tetragonal La<sub>8</sub>Ge<sub>5</sub>Si (space group #82) | r2SCAN | resistivity–mean free path product along the worst axis 929 ×10⁻¹⁶ Ω m²